Simulation summary

3C-silicon carbide, substitutional hafnium impurity at the carbon site, +2 charge state, Hf relaxes to an interstitial-like position next to the vacated site, phonon scattering by free carriers not included by HSE06 (partly with r2SCAN force constants) + T-matrix and Boltzmann transport (remark: the same calculation in r2SCAN missed its lab check on dopants that give free carriers; the defect's scattering is probably a little low; may not be converged in the phonon mesh; from a small supercell, whose images affect the defect strongly) -> critical defect concentration for a 10% drop in κL at 300 K 8e+17 cm^-3, critical defect concentration for a 50% drop in κL at 300 K 1.6e+19 cm^-3
C (Fd-3m), N on C's site, charge +1, no free-carrier scattering by HSE06 (partly with r2SCAN force constants) + T-matrix and Boltzmann transport (remark: the same calculation in r2SCAN missed its lab check on dopants that give free carriers) -> critical defect concentration for a 10% drop in κL at 300 K 4.4e+19 cm^-3
magnesium oxide (Fm-3m, cubic), interstitial fluorine atom, -1 charge state, excluding phonon scattering by free carriers by r2SCAN + T-matrix and Boltzmann transport (remark: this method missed its lab check on dopants that give free carriers; the defect's scattering is probably a little low; may not be converged in the phonon mesh) -> critical defect concentration for a 10% drop in κL at 300 K 1.4e+19 cm^-3, critical defect concentration for a 50% drop in κL at 300 K 2.4e+20 cm^-3
alpha-Al2O3 (R-3c), Ru on Al's site, charge -1, no free-carrier scattering, averaged over directions by HSE06 (partly with r2SCAN force constants) + T-matrix and Boltzmann transport (remark: the same calculation in r2SCAN missed its lab check on dopants that give free carriers; the defect's scattering is probably a little low) -> critical defect concentration for a 10% drop in κL at 300 K 3e+19 cm^-3, critical defect concentration for a 50% drop in κL at 300 K 5.1e+20 cm^-3